Q: What does rMS-RPBEl give for Pt7Sn3 (C2/m)?
A: The D(E) averaged from about 0.2 eV below to about 0.2 eV above E_F is 0.251 states/eV per atom.

Q: What does optB88-vdW give for a (100)-oriented surface of tetragonal Ge2 Ir2 La1 (P4/nmm, tetragonal) (4.3 Å thick film) (remark: doubtful: it includes the strain energy of another functional's geometry)?
A: The surface energy per unit area is 1.34 J/m².

Task: estimate the SOGGA result for neutral In_Nb (site 3 of 4) in cubic In1 Nb15 (Pm-3m, cubic) (simulation box of 32 atoms).
Answer: D(E) averaged from about 0.4 eV below to about 0.4 eV above E_F 1.093 states/eV per atom

Q: What does HSE06+D3(BJ) give for a sheet of monoclinic Se4 Sn1 Ta1 (C2/m, monoclinic) (number of layers: 1)?
A: The D(E) averaged from about 0.2 eV below to about 0.2 eV above E_F is 0.354 states/eV per atom.

Q: What does HSE06 give for hexagonal P3 V5 (P6_3/mcm, hexagonal)?
A: The D(E) averaged from about 0.4 eV below to about 0.4 eV above E_F is 0.571 states/eV per atom.

Task: estimate the PBEsol result for Se substituting for I in a sheet of CaTlTeI (1 in 9).
Answer: total magnetization of the cell 1 μ_B and maximum site-projected spin moment 0.370 μ_B

Task: estimate the r²SCAN result for a (10-10)-oriented surface of trigonal Au1 In2 Ni1 (P-3m1, trigonal) (14.4 Å thick film).
Answer: D(E) averaged from about 0.2 eV below to about 0.2 eV above E_F 0.400 states/eV per atom

Task: estimate the SevenNet-0 (machine-learned potential) result for a (001)-oriented surface of orthorhombic O2 Pb1 (Pnma, orthorhombic) (8.5 Å thick film) (remark: doubtful: the cells may differ in a second way, such as a distortion that only some of them made, so their differences needn't come from the stated change).
Answer: surface energy per unit area 0.69 J/m²

Q: What does rSCAN give for rhombohedral Ga2 Se1 Y2 (R-3m, rhombohedral)?
A: The D(E) averaged from about 0.2 eV below to about 0.2 eV above E_F is 0.220 states/eV per atom.

Q: What does HSEsol give for neutral Pb_Ti in orthorhombic O9 Pb3 Sn1 Ti2 (Pmm2, orthorhombic) (simulation box of 30 atoms)?
A: The calculated maximum bandgap in the neighbourhood of the Fermi energy is 3.066 eV and the calculated energy gap between occupied and unoccupied states is 3.066 eV.

Task: estimate the r²SCAN result for Cr_Ga in α-AgGaO2 (R-3m, rhombohedral) (14.3% Cr substitution).
Answer: total magnetization of the cell 3.001 μ_B

Task: estimate the MVS result for NaLiMgTe2 (Cm).
Answer: electron band mass 0.24 m_e

Task: estimate the HSEsol result for a neutral Ag vacancy (4-fold site) in Ag5InF8 (I-4) (28-atom cell) (remark: doubtful).
Answer: calculated maximum bandgap in the neighbourhood of the Fermi energy 1.306 eV

Task: estimate the r²SCAN result for a (11-20)-oriented surface of trigonal La1 Mg1 Ni2 Si2 (P-3m1, trigonal) (4.1 Å thick film).
Answer: average nearest-neighbor distance ⟨d_NN⟩ 2.431 angstrom, separation of the film's two opposite outermost atomic planes 2.823 angstrom and closest atom–atom distance 2.254 angstrom

Task: estimate the HSE06 result for tetragonal B2 Fe1 Mo2 (P4/mbm, tetragonal).
Answer: D(E) averaged from about 0.4 eV below to about 0.4 eV above E_F 0.376 states/eV per atom, degree of spin polarisation around E_F 20.75 % and maximum site-projected spin moment 2.847 μ_B

Q: What does r²SCAN give for a (010)-oriented surface of monoclinic Ge1 Hf1 N2 O1 (Cc, monoclinic) (12.3 Å thick film)?
A: The average nearest-neighbor distance ⟨d_NN⟩ is 1.816 angstrom, the separation of the film's two opposite outermost atomic planes is 11.79 angstrom and the closest atom–atom distance is 1.726 angstrom.

Q: What does r2SCAN+SOC give for a (11-20)-oriented surface of rhombohedral C2 Mo2 V1 (R-3m, rhombohedral) (8.9 Å thick film)?
A: The D(E) averaged from about 0.2 eV below to about 0.2 eV above E_F is 0.621 states/eV per atom.

Task: estimate the r²SCAN result for keatite (SiO2) (P43212).
Answer: formation energy from the elements -3.01 eV/atom
Experiment gives SiO2 (α-tridymite) a formation enthalpy of -909.06 kJ/mol (298 K).

Q: What does r2SCAN+D3(BJ) give for rhombohedral Cl1 Sc1 (R-3m, rhombohedral)?
A: The volume per atom is 23.2 Å³/atom.

Q: What does HSE06 give for tetragonal Al6 Nb1 Ti1 (P4/mmm, tetragonal) (remark: doubtful: it includes the strain energy of another functional's geometry)?
A: The mixing enthalpy with respect to Pm-3m TiAl3 and Pm-3m NbAl3 is 0.129 meV per atom.

Q: What does r²SCAN give for tetragonal Ag1 Ba1 Ge2 Mg1 (I-4m2, tetragonal)?
A: The unit cell dimension a is 4.585 angstrom, the unit-cell edge length c is 11.24 angstrom, the calculated density is 5.829 g/cm3, the average nearest-neighbor distance ⟨d_NN⟩ is 2.822 angstrom and the closest atom–atom distance is 2.554 angstrom.

Q: What does PET-OMAD-S (machine-learned potential) give for tetragonal Au1 Te4 Y5 (I4/m, tetragonal)?
A: The formation energy from the elements is -1.28 eV/atom.

Q: What does SevenNet-l3i5 (machine-learned potential) give for Pb_Al (site 3 of 3) in trigonal Al5 Cu1 (P-3m1, trigonal) (1 out of 20)?
A: The substitution energy E_sub is 1.41 eV.

Task: estimate the PET-MAD-S 1.6 (machine-learned potential) result for LaYAg2 (Fm-3m).
Answer: polycrystalline shear modulus in the Voigt-Reuss-Hill approximation 17.23 GPa, Young's modulus (Voigt–Reuss–Hill average) 46.73 GPa, c11 69.94 GPa, c12 46.20 GPa, c44 22.13 GPa and ν (Hill average) 0.356

Task: estimate the PBEsol result for monoclinic ordered CdS0.2Te0.6Se0.2 (Cm, monoclinic).
Answer: D(E) averaged from about 0.4 eV below to about 0.4 eV above E_F 0.341 states/eV per atom

Task: estimate the HSE06 result for neutral V_Se (site 3 of 3) in monoclinic Mg1 Pb4 Se5 (C2/m, monoclinic) (30-atom simulation cell, with respect to the elemental phases).
Answer: formation energy E_f 2.62 eV

Q: What does HSE06 give for Sn_In (site 1 of 4) in rhombohedral Al3 As1 In4 P6 (R3m, rhombohedral) (1 out of 12)?
A: The calculated maximum bandgap in the neighbourhood of the Fermi energy is 1.366 eV and the calculated energy gap between occupied and unoccupied states is 0.000 eV.

Q: What does PBEsol give for Cd_Sn in orthorhombic Co1 Sn1 Ti1 (Pnma, orthorhombic) (1 out of 8) (remark: doubtful: the average over energy may be far from the value at the Fermi level itself, and can even change the other way)?
A: The D(E) averaged from about 0.4 eV below to about 0.4 eV above E_F is 0.591 states/eV per atom.

Q: What does HISS give for orthorhombic Au1 Cu2 Ga1 Te4 (Amm2, orthorhombic)?
A: The D(E) averaged from about 0.4 eV below to about 0.4 eV above E_F is 0.328 states/eV per atom.

Q: What does GW (G0W0@r2SCAN) give for As_P (next to 4 Al) in hexagonal Al2 Ga1 P3 (P6_3mc, hexagonal) (1 out of 18)?
A: The calculated maximum bandgap in the neighbourhood of the Fermi energy is 2.368 eV and the calculated energy gap between occupied and unoccupied states is 2.368 eV.

Task: estimate the SOGGA result for a (10-10)-oriented surface of rhombohedral Ni3 Pd1 (R-3m, rhombohedral) (5.9 Å thick film).
Answer: net magnetic moment μ 0.62 μB/atom

Task: estimate the rVV10 result for trigonal Br4 Sb4 Se1 Te3 (P3m1, trigonal).
Answer: calculated band-gap energy 0.59 eV